We ran GGA-PBEsol on Ag2CuAl in P3m1 (uniaxial strain ∥ [11-20]: +1.6%, transverse dimensions constant) and found that its mean nearest-neighbour distance is 2.626 angstrom, its d_min(Cu–first shell) is 2.525 angstrom and its maximum first-shell Cu–neighbour separation r_max is 2.875 angstrom.
When CdZnS2 in P-4m2 (P = 1.5 GPa) is calculated with PET-OMAD-S (machine-learned potential), the V/N is 21.4 Å^3/atom.
We ran PW91 on BaFCl in P4/nmm (under biaxial strain of -1.5% in the (100) plane) and found that its calculated E_g is 5.37 eV.
We ran r²SCAN+D3(BJ) on CdSnO2 in P4/nmm (P = 1 GPa) and found that its electron effective mass m* is 0.47 mₑ.
We ran RPBE on MgZn4CoO6 in P3m1 (remark: not the ground state; doubtful: it includes the strain energy of another functional's geometry) and found that its formation energy per atom is -1.47 eV/atom.
When Cs2MnAs2O7 in Cc is calculated with PBE+U, the maximum atom-resolved spin moment is 4.610 Bohr magnetons.
We ran GGA-PBE on an atomically thin sheet of NbWS2Se2 (remark: doubtful) and found that its workfunction is 5.35 eV.
We ran GGA-PBE on L12 PtNi3 (in the unit cell of PtCu3) (remark: without LO-TO splitting) and found that its highest phonon wavenumber at q = 0 (without LO–TO splitting) is 211 cm^-1.
We ran GGA-PBE on AuZnP3 in C2/m (+3% uniaxial strain along [100]) and found that its electronic DOS in a window of about ±0.2 eV centered on the Fermi energy is 0.217 states/eV per atom.
When Bi2O2Se in I4/mmm (+1.6% biaxial strain in the (001) plane) is calculated with HSE06@PBE, the calculated E_g is 0.97 eV.
When an atomically thin sheet of titanium disulphide is calculated with GGA-PBEsol, the electronic DOS in a window of about ±0.2 eV centered on the Fermi energy is 0.166 states/eV per atom.
We ran SevenNet-0 (machine-learned potential) on CdGaAlSe4 in I-4 and found that its formation energy per atom is -0.73 eV/atom.
We ran GGA-PBE on Sn2CN4 in Aea2 and found that its reciprocal of the direction-averaged inverse hole effective mass is 2.791 mₑ.
We ran GGA-PBEsol on Nb8C3N5 in Amm2 ([010] axis strained uniaxially by +2.25%) and found that its a-axis length is 2.959 angstrom, its b-axis length is 11.64 angstrom, its lattice parameter c is 10.24 angstrom, its ρ is 8.000 g cm⁻³, its mean nearest-neighbour distance is 2.235 angstrom and its d_min(Nb–first shell) is 2.231 angstrom.
We ran PET-OMat-S (machine-learned potential) on InBP2 in P-4m2 and found that its G_H is 47.18 GPa, its Young's modulus (Voigt–Reuss–Hill average) is 121.0 GPa, its C11 is 150.5 GPa, its C12 is 48.38 GPa, its C13 is 66.68 GPa and its C33 is 173.2 GPa.
We ran revPBE on CsHgSb in P63/mmc (remark: without LO-TO splitting) and found that its highest phonon wavenumber at q = 0 (without LO–TO splitting) is 101 cm^-1.
When VMnP in P4/nmm is calculated with revTPSS (remark: doubtful), the electronic DOS in a window of about ±0.2 eV centered on the Fermi energy is 0.711 states/eV per atom, the spin polarization ratio near the Fermi energy is -37.30 % and the maximum atom-resolved spin moment is 1.706 Bohr magnetons.
We ran GGA-PBEsol on NiMnSSe in R3m and found that its V/N is 14.7 Å^3/atom.
As measured, Ta (Im-3m) has a bulk modulus of 196 GPa (298 K). We ran r²SCAN+rVV10 on Ta in Im-3m and found that its bulk elastic modulus is 207 GPa.
When CoNi3Ge2Si2 in Pm (under biaxial strain of +0.75% in the (001) plane) is calculated with GGA-PBEsol, the V/N is 12.4 Å^3/atom.
When ZrTi2GeO8 in P-1 (in the unit cell of ZrHfTi2O8) is calculated with r²SCAN+rVV10, the calculated minimum direct band gap is 1.639 eV.
We ran MACE-MPA-0 (machine-learned potential) on SnGeO3 in C2/c and found that its V/N is 15.5 Å^3/atom.
When 1T-hafnium(IV) selenide (under biaxial strain of +3% in the (0001) plane) is calculated with rev-vdW-DF2 (remark: without LO-TO splitting), the highest phonon wavenumber at q = 0 (without LO–TO splitting) is 198 cm^-1.
We ran MACE-MPA-0 (machine-learned potential) on IrRuNiAl3 in P3m1 and found that its V/N is 13.2 Å^3/atom.
We ran r²SCAN+D3(BJ) on Cd2TiSiO6 in Fm-3m (remark: without LO-TO splitting) and found that its highest phonon wavenumber at q = 0 (without LO–TO splitting) is 930 cm^-1.
When A15 Ti3Ir in Pm-3n is calculated with GGA-PBE (remark: without LO-TO splitting), the highest phonon wavenumber at q = 0 (without LO–TO splitting) is 318 cm^-1.
We ran optB88-vdW on Ga2AlN3 in P3m1 (P3m1 ordered phase, 33% dissimilar pairs) (remark: doubtful: it includes the strain energy of another functional's geometry) and found that its formation energy per atom is -1.08 eV/atom.
When Lu2In3Ga3 in Pmm2 is calculated with GGA-PBE, the V/N is 21.6 Å^3/atom.
We ran DFT-LDA on BaSrTiZrO6 in Pmmm and found that its electron effective mass m* is 0.57 mₑ.
We ran GGA-PBEsol on Ga7P4As3 in R3 and found that its reciprocal of the direction-averaged inverse hole effective mass is 0.156 mₑ, its G_H is 48.76 GPa, its Young's modulus (Voigt–Reuss–Hill average) is 121.1 GPa, its C11 is 151.4 GPa and its C12 is 46.11 GPa.
When CuAu-ordered GaAlN2 (P = 12 GPa) is calculated with GW (G₀W₀@PBE), the calculated E_g is 4.59 eV.
When an atomically thin sheet of GeBiSbTe4 (ε_biax = -2% in plane) is calculated with HSE (remark: doubtful), the ionization potential (IP) is 4.72 eV.